Computed values

Calculations on the rubidium silver titanium fluoride RbAgTiF6 in P312, #149 with r2SCAN shifted to the HSE06 gap yield a refractive index at 589 nm (across c) of 1.52 and a refractive index at 589 nm (along c) of 1.48. Calculations on Ca5TiN4F2 in Amm2 with r2SCAN shifted to the HSE06 gap yield a refractive index at 589 nm (along a) of 2.25, a refractive index at 589 nm (along b) of 2.24 and a refractive index at 589 nm (along c) of 2.23. Calculations on Sr2ZnSbAs in P21/m with r2SCAN+rVV10 shifted to the HSE06 gap yield a refractive index at 589 nm (at 4° from c) of 3.47, a refractive index at 589 nm (nearly perpendicular to the bc plane) of 4.25 and a refractive index at 589 nm (along b) of 4.39. Calculations on GeO2 in Fddd with r2SCAN shifted to the HSE06 gap yield a refractive index at 589 nm (along a) of 1.58, a refractive index at 589 nm (along b) of 1.60 and a refractive index at 589 nm (along c) of 1.58. Experiment gives GeO2 (α-quartz type, P3121) a refractive index of 1.695 (in the basal plane) and a refractive index of 1.735 (along c).